DFT results

[optB88-vdW on rev-vdW-DF2 geometries] Si(110):H (1 H per topmost Si), ordered monolayer of the alkyne C10H18 (Si-H* + R-C≡CH → Si-CH=CHR*, R = octyl) (remark: this kind of calculation missed its lab check): grafting density that minimizes the energy per molecule (candidates 3.19 and 4.79) = 3.19 molecules/nm²